[GGA-PBE] ZrAgZnC2 (I-4m2) (remark: without LO-TO splitting): top optical phonon = 605 cm-1
[PBE+D3(BJ)] TaWSSe3 (Pm), -1.5% [100] uniaxial strain: calculated band gap = 0.00 eV
[PET-OMat-S (machine-learned potential)] Nb2Zr3Al (R32): volume = 20.4 Å³/atom
[GGA-PBE] B2 WMo (Pm-3m) (remark: doubtful): mean Fermi velocity = 5.724 10⁵ m/s
[r2SCAN+D3(BJ)] Al3PAs2 (P3m1): calculated band gap = 1.77 eV
[GGA-PBEsol] NiCu2Al (F-43m), pressure: 1.5 GPa: volume = 11.5 Å³/atom
[r²SCAN] ScGaO3 (R32): mean electron mass = 0.48 m_e
[GGA-PBEsol] HfGe3O8 (Amm2): density = 7.003 g/cm³, mean distance to the nearest neighbour = 1.851 Å, lattice constant a = 3.632 Å, lattice constant b = 6.112 Å, lattice constant c = 11.20 Å, mean distance from the Ge site to its 4 nearest neighbours = 1.866 Å
[GGA-PBEsol] lanthanum lutetium oxide (LaLuO3) (P21/m), under biaxial strain of -1% in the (001) plane: hole mass (harmonic mean over directions) = 3.889 m_e, energy relative to the unstrained cell = 1.182 meV/atom, mean in-plane stress, positive in tension = -1.288 GPa
[GW (G₀W₀@PBE)] lithium hydroxide (LiOH) (Cmcm): calculated smallest direct gap = 6.877 eV
[PET-MAD-S 1.6 (machine-learned potential)] AgCu2Sn (Amm2), +0.75% biaxial strain in the (100) plane: volume = 15.9 Å³/atom
[GGA-PBE] h-boron nitride (P63/mmc) (remark: doubtful): hole mass (harmonic mean over directions) = 0.938 m_e
[MACE-MPA-0 (machine-learned potential)] Sr3Ti2SnO9 (P4/mmm): volume = 12.8 Å³/atom
[GGA-PBEsol] IrPtSi2 (Pmn21), shear strain of +4.5% between the [010] and [100] directions: density of states within about 0.2 eV of the Fermi level = 0.131 states/eV per atom, energy relative to the unstrained cell = 7.933 meV/atom, shear stress = 3.863 GPa
[PET-OMAD-S (machine-learned potential)] ScYAlN3 (P3m1): lowest optical phonon at the zone centre (negative if imaginary) = 77.58 cm⁻¹
[GGA-PBE] LaYTi2O6 (P4/mmm): density of states within about 0.2 eV of the Fermi level = 0.373 states/eV per atom